First-principles data

amorphous HfO₂ surface with an OH density of 6.7 nm⁻², reaction [C4H9S]* + GaMe3 → Me* + [C4H9S]GaMe2 (GaMe3 = trimethylgallium) at a full inhibitor layer of butanethiol (bound by BuSH + OH* → C4H9S* + H2O; 3.3 per nm²), surface cell area 1.19 nm², p = 10 Pa / transition-state theory on rev-vdW-DF2//r2SCAN+rVV10 (remark: not checked against measurements; from a constrained structure, not a true saddle; one patch of a glass that a learned potential made; the products lie above the transition state; with estimated vibrations) / log10 of the net rate per site in s⁻¹, ignoring competing reactions (150 °C) -7.5 / log10 of the net rate per site in s⁻¹, ignoring competing reactions (250 °C) -6.6 / log10 of the net rate per site in s⁻¹, ignoring competing reactions (350 °C) -5.9